First-principles data

thorium indium telluride ThInTe [P4/nmm]; PET-OMat-S (machine-learned potential); lowest ω_opt(Γ) (< 0 if imaginary): 50.85 cm-1
tin lead germanide SnPbGe2 [Pmm2], (100)-plane biaxial strain: -2.4%; PET-OMAD-S (machine-learned potential); lowest ω_opt(Γ) (< 0 if imaginary): 30.92 cm-1
lanthanum pyrosilicate [Fd-3m]; r²SCAN+rVV10; lowest ω_opt(Γ) (< 0 if imaginary): 44.33 cm-1
hafnium vanadium oxide Hf2VO6 [P-3m1]; PET-OMat-S (machine-learned potential); lowest ω_opt(Γ) (< 0 if imaginary): 87.97 cm-1
MgCrO2 [P4/mmm]; MACE-MPA-0 (machine-learned potential) (remark: not the ground state); lowest ω_opt(Γ) (< 0 if imaginary): -228.6 cm-1
wurtzite zinc monoselenide [P6_3mc], (0001)-plane biaxial strain: +3%; DFT (r2SCAN); lowest ω_opt(Γ) (< 0 if imaginary): 55.57 cm-1
rubidium copper tantalum nitride RbCuTaN2 [P-4m2]; MACE-MPA-0 (machine-learned potential); lowest ω_opt(Γ) (< 0 if imaginary): 45.34 cm-1
PbGeSi10 [Cm]; MACE-MPA-0 (machine-learned potential); lowest ω_opt(Γ) (< 0 if imaginary): 54.11 cm-1